Computed values

r2SCAN gives Ir5RuV4 [P4/mmm, no. 123] an imaginary part of the interband dielectric function at 3 eV of 28 and an imaginary part of the interband dielectric function at 5 eV of 9.8.

r2SCAN predicts that Au4Sc2Si4Y [Immm, no. 71] has an imaginary part of the interband dielectric function at 0.5 eV of 41, an imaginary part of the interband dielectric function at 0.75 eV of 21, an imaginary part of the interband dielectric function at 1 eV of 20, an imaginary part of the interband dielectric function at 1.25 eV of 20, an imaginary part of the interband dielectric function at 1.5 eV of 22 and an imaginary part of the interband dielectric function at 2 eV of 23.

r2SCAN gives Ir4LiZr3 [I4/mmm, no. 139] an imaginary part of the interband dielectric function at 0.5 eV of 35, an imaginary part of the interband dielectric function at 0.75 eV of 34, an imaginary part of the interband dielectric function at 1 eV of 31, an imaginary part of the interband dielectric function at 1.25 eV of 32, an imaginary part of the interband dielectric function at 1.5 eV of 32 and an imaginary part of the interband dielectric function at 2 eV of 19.

r2SCAN predicts that Mg4Zr [I4/mmm] has an imaginary part of the interband dielectric function at 3 eV of 9.2 and an imaginary part of the interband dielectric function at 5 eV of 1.9.